* melt-quenched amorphous InGaZnO4 (quench rate 3 K/ps), Ga atom (neighbours O at 1.84, 1.84 and 1.87 Å; H at 1.62 Å; nearest metal Ga at 3.01 Å; 1.62 Å from the defect) at an O vacancy holding one H (charge 0; as H on metal; the missing O was bonded to 1 In, 1 Ga and 2 Zn; nearest metals Ga at 2.0 Å, In at 2.1 Å, Zn at 2.1 Å, Ga at 2.9 Å and Zn at 3.3 Å): DFT-r2SCAN (remark: a learned potential made the glass; this form is never the stable one in HSE06) net s spin on the atom (in its PAW sphere) 0.007 electrons, net p spin on the atom (in its PAW sphere) 0.009 electrons, net d spin on the atom (in its PAW sphere) 0.001 electrons